Computed values

r²SCAN predicts that PtIn2 in Fm-3m (+2% biaxial strain in the (001) plane) has a density of states within about 0.2 eV of the Fermi level of 0.373 states/eV per atom, a mean Fermi velocity of 11.60 10⁵ m/s, an energy relative to the unstrained cell of 6.988 meV/atom and a mean in-plane stress, positive in tension of 2.567 GPa.
r²SCAN gives spinel-like lithium cobaltate a largest spin moment on one atom of 0.000 μB.
PBEsol predicts that FePtPdNi in Pmmm has a lattice constant a of 3.617 Å, a lattice constant b of 3.788 Å, a lattice constant c of 3.808 Å, a density of 13.24 g/cm³, a mean distance to the nearest neighbour of 2.619 Å and a shortest distance from Pd to its first shell of neighbours of 2.619 Å.
PBE predicts that BaK3 in Fm-3m (remark: without LO-TO splitting) has a highest zone-center phonon frequency of 81 cm⁻¹.